First-principles data

[r2SCAN] Na3Ag3W2O6F6 in R-3: DOS effective mass md* of the conduction band = 2.4 mₑ, effective density of states in the conduction band at room temperature = 9.5e+19 per cm³, energy distance from the lowest conduction band to the next = 0.33 eV, hole mass = 6.6 mₑ, density of states effective mass of holes = 14 mₑ, Nv at room temperature = 1.3e+21 per cm³
[r2SCAN] SrCrTeO6 in P-31c: G-modulus = 47.2 GPa, Young's modulus of elasticity = 123 GPa, Poisson's ratio σ = 0.31, theoretical density = 4.93 g/cm³, bulk modulus (K) = 95.9 GPa, Ranganathan–Ostoja-Starzewski anisotropy index = 1.4
[r2SCAN] Sc5ZrAl3 intermetallic in P6_3/mcm (remark: metallic, and in good metals electrons carry most of the heat): K/G = 1.50, longitudinal speed of sound = 6.51 km s⁻¹, vt = 3.87 km s⁻¹, average sound velocity = 4.28 km s⁻¹, Debye characteristic temperature = 461 K, lower limit of lattice thermal conductivity = 1.0 W/mK
[r2SCAN] TaNbMn2 intermetallic in P4/mmm (remark: metallic, and in good metals electrons carry most of the heat): Wiedemann–Franz estimate of κe at room temperature = 150 W/mK, K/G = 2.06, longitudinal speed of sound = 5.96 km s⁻¹, vt = 3.23 km s⁻¹, average sound velocity = 3.61 km s⁻¹, Debye characteristic temperature = 444 K, lower limit of lattice thermal conductivity = 1.2 W/mK
[r2SCAN] ScAlGe2 (scandium aluminum germanide) in I4/mmm: electric field gradient (EFG) Vzz at scandium nuclei = 0.19 ×10²¹ V/m², asymmetry parameter of the electric field gradient at Sc = 0.00, abs(CQ) for Sc = 1.03 MHz, highest zero-field quadrupole resonance frequency of the Sc nuclei = 0.221 MHz, electric field gradient (EFG) Vzz at aluminum nuclei = -0.14 ×10²¹ V/m², asymmetry parameter of the electric field gradient at Al = 0.00
[r2SCAN] K3Mg2HgF9 (potassium magnesium mercury fluoride) in P-3m1: DOS effective mass md* of the conduction band = 0.86 mₑ, effective density of states in the conduction band at room temperature = 2e+19 per cm³, energy distance from the lowest conduction band to the next = 4.06 eV, hole mass = 8.4 mₑ, density of states effective mass of holes = 20 mₑ, Nv at room temperature = 2.2e+21 per cm³
[r2SCAN] tetragonal ZrO2: bulk modulus K = 188 GPa [measured: ZrO2 (ZrO2 type, 7-coordinated, P21/c): bulk modulus = 210 GPa]
[r2SCAN+rVV10] C11H9Cl2NO5 in P-1: mean Bader basin volume V_Bader of C = 8.8 Å^3, mean Bader basin volume V_Bader of H = 3.9 Å^3, mean Bader basin volume V_Bader of O = 16.4 Å^3, mean Bader basin volume V_Bader of N = 13.0 Å^3, mean Bader basin volume V_Bader of Cl = 27.9 Å^3
[r2SCAN] Sr6TiIr2O12 (strontium titanium iridium oxide) in C2/m: saturation magnetization = 0.081 T, spin polarisation P(EF) = -100 %
[r2SCAN] RbCrIO6 in C2: V/N = 15.8 Å^3/atom
[r2SCAN+rVV10] PbGe5Br12 in C2/m: electric field gradient (EFG) Vzz at lead nuclei = 4.63 ×10²¹ V/m², asymmetry parameter of the electric field gradient at Pb = 0.00
[r2SCAN] V4NiRh4 intermetallic in I4/mmm: dNN(V–Rh) = 2.58 Å, dNN(Ni–Rh) = 2.60 Å